Pd6NbSc (P4/mmm), neutral vacancy on the niobium sublattice, 32-atom simulation cell by rMS-RPBEl => density of states within about 0.4 eV of the Fermi energy 0.546 states/eV per atom
CuNi6Co (P4/mmm) by TASK => density of states within about 0.4 eV of the Fermi energy 1.035 states/eV per atom, spin polarization ratio near the Fermi energy -74.89 %, maximum site-projected spin moment 2.099 μ_B
Nb2Mn3Rh (P63/mmc), neutral Mn vacancy, 36-atom cell by DFT-r2SCAN => density of states within about 0.4 eV of the Fermi energy 1.057 states/eV per atom
Zn3Sr4Ge (Pmm2) by vdW-DF => density of states within about 0.4 eV of the Fermi energy 0.737 states/eV per atom
Y6As2Sb3Bi (P-1), neutral vacancy on the yttrium sublattice (next to 2 As, 1 Bi and 3 Sb), 36-atom simulation cell by DFT-r2SCAN => density of states within about 0.4 eV of the Fermi energy 0.270 states/eV per atom
ScHfN (P3m1), neutral Hf vacancy, 27-atom cell by optB88-vdW => density of states within about 0.4 eV of the Fermi energy 0.741 states/eV per atom
Co2Pt2PdNi (P4mm), Ru substituting for Co (next to 4 Co and 8 Pt), 25% Ru by MS1 => density of states within about 0.4 eV of the Fermi energy 0.862 states/eV per atom, spin polarization ratio near the Fermi energy -37.79 %, total spin moment m_s of the cell 10.05 μ_B, maximum site-projected spin moment 2.173 μ_B
Fr3Bi (Fm-3m), Te substituting for Bi, 1 in 8 by DFT-PBEsol => density of states within about 0.4 eV of the Fermi energy 0.264 states/eV per atom